With ωB97M-V/SMD//B3LYP-D4 with no outer waters, we obtain for aqueous [Y(C3H2O4)2(H2O)5]⁻ (square antiprismatic, singlet, ligand bound by 3 carboxyl O; ligand, in any protonation state: malonate) an intrinsic atomic orbital charge on Y of 1.38 e, a mean intrinsic atomic orbital charge per malonate ligand of -1.48 e, a mean intrinsic atomic orbital charge per water ligand of 0.12 e and an intrinsic atomic orbital charge on the most positive H of 0.430 e. With ωB97M-V/SMD//B3LYP-D4 with no outer waters, we obtain for the aqueous [Y(C6H4O2)2(H2O)4]⁻ ion (square antiprismatic, singlet, ligand bound by 4 phenolic O; ligand, in any protonation state: catecholate) an intrinsic atomic orbital charge on Y of 1.33 e, a mean intrinsic atomic orbital charge per catecholate ligand of -1.38 e, a mean intrinsic atomic orbital charge per water ligand of 0.11 e and an intrinsic atomic orbital charge on the most positive H of 0.428 e.